Calculated properties

## ordered In$_{0.75}$Ga$_{0.25}$N(11-20) in R-3m, No. 166, 4.8 Å thick layer
r²SCAN results
remark: doubtful
E$_{vac}$ − E$_{F}$: 4.67 eV

## Ba$_{2}$CdPoO$_{6}$ in Fm-3m, No. 225, P$_{\mathrm{Po}}$, 1 in every 4 substituted
DFT-LDA results
remark: doubtful: the moment doesn't fit the electron count, so bands are partly filled on this k-mesh
total magnetization of the cell: 1.185 Bohr magnetons
largest atomic spin magnetic moment: 0.192 Bohr magnetons

## AgNCO in P2$_{1}$/m, No. 11, Ca$_{\mathrm{Ag}}$, 1 in every 8 substituted
HSE results
remark: doubtful: it includes the strain energy of another functional's geometry
substitution energy: -3.32 eV

## Ba2HgAsBi in Cmc21, (110) surface, 9.2 Å film
DFT-LDA results
EA: 2.31 eV